Calculated properties

Compound  Space group  Case  Theory  Remark  Surface energy [J/m^2]
(3 1 2)-oriented cubic AlInNb₆ surface  Pm-3, no. 200  -  r2SCAN  -  2.1
(1 1 -1)-oriented monoclinic CuSb₃Sn₂ surface  Cc, no. 9  -  r2SCAN+rVV10  -  0.6
BaGdO3  R-3c  (10-17) surface  r2SCAN+rVV10  -  0.9
(3 1 0)-oriented cubic CdNPr₃ surface  Pm-3m, no. 221  -  r2SCAN  -  1.1
(10-17)-oriented rhombohedral KSbTe₂ surface  R-3m, no. 166  -  r2SCAN+rVV10  -  0.3
(11-20)-oriented trigonal Ag₂Mg₇ surface  P-3m1, no. 164  -  r2SCAN  -  0.7
(2 1 1)-oriented cubic ErPd₃S₄ surface  Pm-3n, no. 223  -  RPBE  -  0.5
Cr3AlC2  P63/mmc  (10-11) surface  r2SCAN  -  1.8
(0 0 1)-oriented tetragonal Nb₄SiZn surface  P4/mcc, no. 124  -  r2SCAN  -  2.5
(1 1 0)-oriented monoclinic MnN₂Sr surface  P2₁/c, no. 14  -  r2SCAN  -  1.0
BaTaS3  P63/mmc  (11-20) surface  PBEsol  -  0.3
CsLu2Cu3Se5  Cmcm  (130) surface  r2SCAN  -  0.3
(1 3 0)-oriented orthorhombic N₆Ti₄Zr surface  Cmcm, no. 63  -  r2SCAN  -  1.6
(1 0 0)-oriented tetragonal HfO₃₂Zr₁₅ surface  I-42m, no. 121  -  r2SCAN  perhaps lowered by a distortion  2.4
(1 1 0)-oriented monoclinic Br₄NaSb surface  P2/c, no. 13  -  r2SCAN+rVV10  -  0.2
(1 0 0)-oriented monoclinic Ag₈F₂₈Sc₄TiZn₃ surface  Pm, no. 6  -  r2SCAN  -  0.4
(20-21)-oriented dhcp La surface  -  -  r2SCAN+rVV10  -  0.9
(1 1 1)-oriented tetragonal Be₁₆CaTe₃₂Zn₁₅ surface  I-4m2, no. 119  -  r2SCAN  -  0.3
CdGaSbS  R3m  (01-15) surface  r2SCAN  may be polar  0.7
(2 1 0)-oriented cubic BaNbO₃ surface  -  -  r2SCAN+rVV10  -  1.7
(1 0 0)-oriented zinc-blende HgTe surface  -  -  r2SCAN  -  0.1
(1 1 1)-oriented monoclinic Se₄Sn₃Sr surface  Pm, no. 6  -  r2SCAN  -  0.3
(10-11)-oriented hexagonal La₄Pt₃Te surface  P6₃/mmc, no. 194  -  r2SCAN+rVV10  -  1.1
(1 0 3)-oriented tetragonal BeCdP₄Sn₂ surface  I-4, no. 82  -  r2SCAN  may be polar  0.8